Calculated properties

## Ti4Rh7Si6 (space group Im-3m)
DFT (r2SCAN) results
CIELAB lightness: 78
CIELAB a*: -3
yellowness (b*): 4
CIELAB chroma: 4

## Mn<sub>4</sub>Co<sub>2</sub>GeSi (space group P-4m2, #115)
DFT (r2SCAN) results
CIELAB lightness: 79
CIELAB a*: 1
yellowness (b*): 2
CIELAB chroma: 2